Simulation summary

Q: What does r2SCAN+U give for monoclinic MnOF (space group C2/m, No. 12)?
A: The logarithmic derivative of the magnetic moment with respect to volume is 0.17 and the bulk modulus B is 110 GPa.

Task: estimate the r²SCAN result for Fe3NiPt12 (space group P4/mmm).
Answer: Fe 3d partial density of states at the Fermi level per eV per Fe atom 0.42, Ni 3d partial density of states at the Fermi level per eV per Ni atom 1.18 and Pt 5d partial density of states at the Fermi level per eV per Pt atom 0.61

Q: What does r²SCAN give for tetragonal Ca₄TcN₅ (space group I4, No. 79)?
A: The electron DOS effective mass is 11 m₀, the effective conduction band density of states (300 K) is 9.3e+20 cm⁻³, the energy of the next conduction band above the lowest one is 0.56 eV, the hole effective mass is 4.3 m₀, the valence-band density-of-states effective mass is 9.2 m₀ and the 300 K effective density of valence-band states N_V is 7e+20 cm⁻³.

Task: estimate the r2SCAN+rVV10 shifted to the HSE06 gap result for tetragonal Rb₂TiIBr₅ (space group I4mm, No. 107).
Answer: ordinary index n_o at 589 nm (E ⊥ c) 2.39 and refractive index along the c axis at 589 nm 2.53

Q: What does r²SCAN give for monoclinic Sr₂Au₂Al (space group C2/c, No. 15)?
A: The density of states at the Fermi level is 0.60 per eV per atom.

Task: estimate the r²SCAN result for Mg2SBr2 (space group R-3m).
Answer: r²SCAN bandgap excluding SOC 4.63 eV

Task: estimate the r²SCAN result for monoclinic La₂CoGe (space group P2₁/m, No. 11).
Answer: Ge 4s electron count per atom (filled states) 1.3, normalized first moment of the occupied Ge 4s projected density of states about E_F -8.30 eV, Ge 4p electron count per atom (filled states) 3.0 and normalized first moment of the occupied Ge 4p projected density of states about E_F -2.18 eV

Q: What does r²SCAN give for rhombohedral Rb₃Sr₃IO₈ (space group R3̄m, No. 166)?
A: The cell volume per atom is 19.9 Å³ per atom.

Q: What does r²SCAN give for Ce2NiN2 (space group I4/mmm)?
A: The interband part of Im ε(ω) at a photon energy of 0.5 eV is 59, the interband part of Im ε(ω) at a photon energy of 0.75 eV is 28, the interband part of Im ε(ω) at a photon energy of 1 eV is 12, the interband part of Im ε(ω) at a photon energy of 1.25 eV is 7.3, the interband part of Im ε(ω) at a photon energy of 1.5 eV is 8.8 and the interband part of Im ε(ω) at a photon energy of 2 eV is 19.

Q: What does r²SCAN give for W2RhIr9 (space group P4/mmm)?
A: The interband part of Im ε(ω) at a photon energy of 0.5 eV is 157, the interband part of Im ε(ω) at a photon energy of 0.75 eV is 76, the interband part of Im ε(ω) at a photon energy of 1 eV is 58, the interband part of Im ε(ω) at a photon energy of 1.25 eV is 61, the interband part of Im ε(ω) at a photon energy of 1.5 eV is 55 and the interband part of Im ε(ω) at a photon energy of 2 eV is 42.

Q: What does r²SCAN give for hexagonal Nb₂VFe₃ (space group P6₃/mmc, No. 194)?
A: The cell volume per atom is 13.9 Å³ per atom.

Task: estimate the r²SCAN result for orthorhombic Ba₂Pt₃In₅ (space group Ibam, No. 72).
Answer: Pt–In nearest-neighbor distance 2.69 Å and Ba–Pt nearest-neighbor distance 3.51 Å

Task: estimate the r²SCAN result for tetragonal Pt₈Zn (space group I4/mmm, No. 139).
Answer: Pt 5d partial density of states at the Fermi level per eV per Pt atom 0.89 and Zn 3d partial density of states at the Fermi level per eV per Zn atom 0.008

Q: What does r2SCAN+rVV10 give for rhombohedral SrPb₂As₂ (space group R3̄m, No. 166)?
A: The ⟨V_Bader⟩(Sr) is 19.7 Å³, the ⟨V_Bader⟩(Pb) is 30.9 Å³ and the ⟨V_Bader⟩(As) is 34.1 Å³.

Task: estimate the r²SCAN result for tetragonal Sr₂PtZn₄Ga₃ (space group P4̄m2, No. 115).
Answer: bare Drude plasma energy 5.02 eV, minimum unscreened plasma energy over polarizations 3.43 eV, lowest-energy plasmon 12.10 eV, Q_LSP (−ε′/ε″) at 633 nm 0.31, solar absorptance at zero transmittance 33 % and luminous transmittance of a 10 nm thick film 24 %

Q: What does r²SCAN give for rhombohedral Au₅Sn₄Sb (space group R3̄m, No. 166) (remark: metallic, and in good metals electrons carry most of the heat)?
A: The Pugh ratio (K/G) is 5.87, the compressional wave velocity is 3.00 km s⁻¹, the transverse sound velocity is 1.12 km s⁻¹, the mean sound velocity v_m is 1.27 km s⁻¹, the T_Debye is 133 K and the minimum lattice thermal conductivity is 0.36 W/(m·K).

Q: What does r²SCAN give for tetragonal Sr₂Ag₄Ga₃Sn (space group P4̄m2, No. 115)?
A: The shear modulus G is 22.5 GPa, the Young's modulus E is 60.1 GPa, the Poisson's ratio is 0.34, the ρ_calc is 6.84 g/cm3, the bulk modulus B is 59.9 GPa and the universal anisotropy is 0.51.

Q: What does r²SCAN give for tetragonal Y₃Rh₂Au (space group P4/mmm, No. 123)?
A: The ΔH_f is -0.88 eV/atom.

Q: What does r2SCAN+U give for TlBa2Cu2CmO7 (space group Pmm2)?
A: The largest sphere-integrated spin magnetisation is 6.49 μ_B.

Q: What does HSE06 give for monoclinic La₅Rh₂O₁₂ (space group C2/m, No. 12)?
A: The calculated minimum direct band gap is 0.72 eV.

Q: What does HSE06 give for C13H22SSi2 (space group P-1)?
A: The calculated electronic band gap is 2.90 eV.

Task: estimate the r²SCAN result for orthorhombic Ta₅Nb₇ (space group Cmmm, No. 65).
Answer: second-order elastic constant C11 264 GPa, second-order elastic constant C12 147 GPa, second-order elastic constant C13 146 GPa, second-order elastic constant C22 265 GPa, second-order elastic constant C23 150 GPa and second-order elastic constant C33 265 GPa

Q: What does r2SCAN+U give for tetragonal Li₆FeBr₈ (space group I4/mmm, No. 139)?
A: The hull distance is 5 meV atom⁻¹ and the ρ_calc is 3.72 g/cm3.

Task: estimate the r²SCAN result for tetragonal Sr₂Mg₄Ga₃Al (space group P4̄m2, No. 115).
Answer: plasma frequency ω_p 4.78 eV, root-mean-square Fermi velocity 6.75 ×10⁵ m/s, bulk resistivity × electron mean free path 15.0 ×10⁻¹⁶ Ω m², minimum plasma frequency 3.49 eV, largest principal plasma frequency 5.32 eV and resistivity × MFP along the best axis 12.2 ×10⁻¹⁶ Ω m²